Calculated properties

C11b WSi2 (103)[010] symmetric tilt grain boundary containing interstitial F, one impurity atom per 1.00 nm²; PBEsol (remark: not checked against measurements); ground-state-site segregation energy from an interstitial site in bulk WSi2 (negative if energetically favourable) -1.72 eV
interstitial C at the coincidence interface of tetragonal WSi2(110) with Ta-terminated WC-type TaN(0001), one solute atom per 0.71 nm², matched at 4:9 surface cells, rotated by 0.2°, TaN strained by 3.1% and 2.3%; r²SCAN (remark: not checked against measurements; an idealized interface, with no sites tried inside the TaN); ground-state-site segregation energy from an interstitial site in bulk WSi2 (negative if energetically favourable) -4.56 eV
boron incorporated interstitially at the coincidence phase boundary between (110)-oriented tetragonal WSi2 and Si-terminated, (111)-oriented cubic (3C) SiC, preferred interstitial site, one solute in every 0.71 nm², 4:9 surface cells coincident, 0.2° twist, SiC lattice strained by -1.7% and -2.5%; r²SCAN (remark: not checked against measurements; an idealized interface, with no sites tried inside the SiC); interstitial segregation energy with respect to bulk WSi2 (negative if segregation is exothermic) -2.65 eV